First-principles data

Within r2SCAN, ZrNbMn2 intermetallic in Fm-3m is found to have a magnetic moment of 0.14 Bohr magnetons per atom.
Lu1 O1 P1 Zn1 in C2/m was studied in r2SCAN, where its electron effective mass m* equals 0.35 m_0.
Al8 Cu2 Eu4 Ni1 Pt1 in Cm was studied in r2SCAN, where its ΔH_f equals -0.57 eV per atom.
A (100)-oriented surface of Mg1 Pb4 S4 Se1 in Imm2 (d_slab = 4.1 Å) was studied in PBEsol, where its calculated E_g^dir equals 1.782 eV.
Ni on the Cu site in Cu2 S2 Se2 Si1 Zn1 in C2 (1/8 substitution) was studied in N12, where its calculated width of the largest electronic gap close to E_F equals 0.625 eV and its calculated E_gap (HOMO-LUMO) equals 0.000 eV.
Within PBEsol, Ni2Co5CuAl8 intermetallic in Amm2 is found to have a magnetic moment of 0.07 Bohr magnetons per atom.
Within HSE06, a (100)-oriented surface of Ta6VFe intermetallic in I4/mmm (d_slab = 4.5 Å) is found to have a work function Φ of 4.64 eV.
Within WC, a (010)-oriented surface of Al1 In4 P2 Sb3 in Imm2 (d_slab = 8.8 Å) is found to have an ionization energy of 4.44 eV.